At the r²SCAN on r²SCAN+rVV10 geometries level, a surface Ta atom (bonded to 10 Ta, and to Si of the adsorbate; level with the adsorbate-free surface's top heavy atom) beside the adsorbed product of the step SiH2Cl2 → SiH2Cl* + Cl* on uncovered (110) face of tantalum (coverage 0.81 per nm²) (remark: the product may have lower forms) shows a Bader charge of Ta (ground state) of 0.09 e and a Bader charge of Ta (with the core hole, counting its charge) of -0.65 e.

At the r2SCAN level, migration of the Ta interstitial in Mo2C [#60] (axes a < c < b) shows a Bader charge of Ta (in the lowest state) of 1.41 e, a magnetic moment of Ta (in the lowest state) of 0 μB, a relaxation volume (in the lowest state) of 18.4 Å³ and a shortest Ta-C distance (in the lowest state) of 2.12 Å.

At the r²SCAN on r²SCAN+rVV10 geometries level, a surface Ta atom (bonded to 5 N, and to O of the adsorbate; 0.4 Å below the adsorbate-free surface's top heavy atom) beside intact adsorbed acetone on clean c-TaN(100) with a distorted structure (coverage 0.65 per nm²) (remark: the thin slab distorts; the surface is metastable, as it has a lower form) shows a Bader charge of Ta (ground state) of 2.16 e and a Bader charge of Ta (with the core hole, counting its charge) of 1.70 e.

At the r²SCAN on r²SCAN+rVV10 geometries level, a Ta atom (in C12H29N3Ta; bonded to 3 N, and to 3 O of the surface) of the adsorbed product of the step O-H* + Ta(NtBu)(NEt2)3 → O-Ta(NtBu)(NEt2)2* + HNEt2 on hydroxylated m-HfO2(001) slab with 7.6 bridge-bonded OH per nm² of surface (coverage 0.95 per nm²) (remark: the product may have lower forms) shows a Bader charge of Ta (ground state) of 2.55 e, a Bader charge of Ta (with the core hole, counting its charge) of 2.36 e and an adsorbate's gain of Bader electrons with the core hole (which overstates the charge transfer) of 0.30.